Q: What does HSE06 give for Cd5PbS5Te (#156)?
A: The E_f is -0.6 eV atom⁻¹.

Task: estimate the LDA result for Cs2CuAuC4 (#123).
Answer: elastic tensor component C11 32.23 GPa, elastic tensor component C12 27.16 GPa, elastic tensor component C13 0.91 GPa, elastic tensor component C33 382.4 GPa and elastic tensor component C44 -0.19 GPa

Q: What does PET-MAD-S 1.6 (machine-learned potential) give for Ti3MoSi4 (#47) (+3% isotropic strain within the (001) plane)?
A: The energy relative to the unstrained structure is 14.32 meV/atom and the mean in-plane stress σ_∥ (positive = tensile) is 5.063 GPa.

Task: estimate the LDA result for bromoform (CHBr3) (#173) (pressurized to 8 GPa).
Answer: electron effective mass 0.61 m₀

Task: estimate the PET-MAD-S 1.6 (machine-learned potential) result for Lu2AuCu (#26) (remark: without LO-TO splitting).
Answer: top zone-centre optical mode 153 cm^-1

Task: estimate the r2SCAN result for Al3GaN4 (#156).
Answer: volume per atom 11 Å³/atom

Task: estimate the HSE06 result for C12H36Cl12O6S6Tc3 (#2) (remark: doubtful).
Answer: hole effective mass m_h* harmonically averaged over directions 4.860 m₀

Task: estimate the PET-OMat-S (machine-learned potential) result for NaAg2GeSi (#107).
Answer: incompressibility 53 GPa